Calculated properties

transition-state theory on rev-vdW-DF2//r2SCAN+rVV10 predicts that the reaction Ru(tmm)(CO)3 → Ru(tmm)(CO)2* + CO (Ru(tmm)(CO)3 = tricarbonyl(trimethylenemethane)ruthenium) at a full inhibitor layer of aniline (bound by aniline → C6H6N* + H*; 1.7 per nm²), less one molecule per cell, on bare amorphous HfO2 (1.19 nm² cell, gas at 10 Pa) (remark: not checked against measurements; one patch of a glass that a learned potential made; the reference layer relaxed to a lower form; with estimated vibrations) has an Arrhenius activation energy for reaction from the adsorbed state (250 °C) of 1.51 eV, a log10 of the rate constant from the adsorbed state in s⁻¹ at 250 °C of -1.4, a log10 of the reverse rate constant in s⁻¹ at 250 °C of 8.6, a −k_B d ln k_des/d(1/T) of the gaseous product at 250 °C of 0.31 eV, a log10 of the rate coefficient for desorption of the gaseous product in s⁻¹ at 250 °C of 12.0 and a log10 γ (γ = reaction probability per collision) at 250 °C of -11.6.